Simulation summary

Q: What does GGA-PBEsol give for rhombohedral MgCd2Sn2Se5 (R3m, rhombohedral)?
A: The average volume per atom is 24 A^3/atom.

Task: estimate the r²SCAN result for Ta5W3 (R32).
Answer: average volume per atom 18 A^3/atom

Q: What does rVV10 give for monoclinic InGa3Se4 (Cm, monoclinic)?
A: The average volume per atom is 27 A^3/atom.

Task: estimate the r2SCAN+D3(BJ) result for monoclinic HfSeTe (Pm, monoclinic).
Answer: average volume per atom 28 A^3/atom

Q: What does PET-OMat-S (machine-learned potential) give for orthorhombic AgCu2I2Br2 (Cmm2, orthorhombic)?
A: The average volume per atom is 31 A^3/atom.

Task: estimate the PET-OMAD-S (machine-learned potential) result for trigonal AuInSb (P3m1, trigonal).
Answer: average volume per atom 24 A^3/atom

Task: estimate the GGA-PBEsol result for triclinic Ti2TaNb3 (P-1, triclinic).
Answer: average volume per atom 17 A^3/atom

Q: What does r²SCAN give for monoclinic ZrSiGe (Pm, monoclinic)?
A: The average volume per atom is 17 A^3/atom.